[PET-OMAD-S (machine-learned potential)] Ta-Mo compound TaMo15 [Pm-3m]: softest optical mode frequency at q = 0 (negative if unstable) = 131.3 cm⁻¹
[PBEsol] Ti-Mn-Co compound TiMnCo4 [F-43m]: heat of formation = -0.17 eV/atom
[r2SCAN] sodium aluminum selenide NaAlSe2 [I-42d], -0.8% axial strain in the [110] direction: mh* (harmonic average over directions) = 0.640 m_e, elastic strain energy = 0.061 meV/atom, uniaxial normal stress (compression negative) = -0.092 GPa
[GFN1-xTB (tight binding)] In4GaBN6 [P3]: volume per atom = 14.2 Å3/atom
[optPBE-vdW] Hf2CBi [P63/mmc]: softest optical mode frequency at q = 0 (negative if unstable) = 46.24 cm⁻¹
[HSE12s] manganese nitride Mn3N [P6322]: net magnetic moment μ = 2.42 μ_B/atom
[r2SCAN-L] yttrium copper phosphide YCu3P2 [P-3m1]: volume per atom = 15.1 Å3/atom
[PBEsol] La3Cu4Si4 [I-43m]: mass density = 6.278 g/cm3, average nearest-neighbor distance ⟨dNN⟩ = 2.532 Å, cell parameter a = 7.455 Å, Si-site bond length averaged over the 4 nearest neighbours = 2.410 Å
[vdW-DF2] Pd-Sn compound Pd3Sn4 [R-3m]: volume per atom = 24.6 Å3/atom
[r2SCAN] RbCuInF6 [P-31c] (remark: doubtful): ΔE vs. P312 order = -0.347 meV/atom
[PBEsol] Mn-Pt-Fe compound Mn3Pt2Fe3 [R-3m] (remark: not the ground state): heat of formation = 0.04 eV/atom
[PET-OMAD-S (machine-learned potential)] Ge2SnSiP4 [I-4]: volume per atom = 20.5 Å3/atom
[r2SCAN] In6CN2 [C2/m]: heat of formation = 0.35 eV/atom
[MACE-MPA-0 (machine-learned potential)] Eu-Au-Ga compound EuAu3Ga [I4mm] (remark: doubtful: it relaxed to a cell whose proportions differ from the given one's by over 8%): volume per atom = 22.3 Å3/atom
[PET-OMAD-S (machine-learned potential)] calcium silver tin nitride Ca4AgSnN2 [Amm2], +1.2% axial strain in the [001] direction: elastic strain energy = 0.618 meV/atom, uniaxial normal stress (compression negative) = 0.753 GPa
[PBEsol+DMFT] Co4PtFe [Pmm2]: computed band gap = 0.00 eV
[vdW-DF-C09] lithium tantalum oxide Li7TaO6 [R3]: volume per atom = 9.4 Å3/atom
[HSE06] titanium palladium nickel boride Ti2Pd4Ni2B [I4/mmm]: computed band gap = 0.00 eV
[PBEsol] LiCa2RuO6 [I4/m], +0.8% uniaxial strain along [110]: DOS near EF (about ±0.2 eV) = 0.455 states/eV per atom, spin polarization around the Fermi energy = 40.61 %, largest atomic spin magnetic moment = 0.375 μB, elastic strain energy = 0.264 meV/atom, uniaxial normal stress (compression negative) = 0.917 GPa
[PBEsol] Ba-Ni-Au compound Ba6NiAu [P-31c]: softest optical mode frequency at q = 0 (negative if unstable) = 26.21 cm⁻¹
[r2SCAN] Mn-Fe-Pt-Ni compound MnFePt2Ni4 [Pmm2], -1.6% (001) biaxial strain: net magnetic moment μ = 1.31 μ_B/atom
[PET-MAD-S 1.6 (machine-learned potential)] Y5PAs4 [Immm]: B0 = 78 GPa
[PET-MAD-S 1.6 (machine-learned potential)] CaHgGe [P63mc]: B0 = 54 GPa
[HSE12] molybdenum niobium tin sulfide Mo2NbSnS8 [Amm2], uniaxial [001] strain of -2.4%, laterally clamped: computed band gap = 0.00 eV